First-principles data

optB86b-vdW predicts that Rb<sub>2</sub>TaNbO<sub>6</sub> (I4mm) (remark: doubtful: it includes the strain energy of another functional's geometry) has an enthalpy of mixing ΔH<sub>mix</sub> from the P4mm end members RbNbO<sub>3</sub> and RbTaO<sub>3</sub> of 0.432 meV atom⁻¹.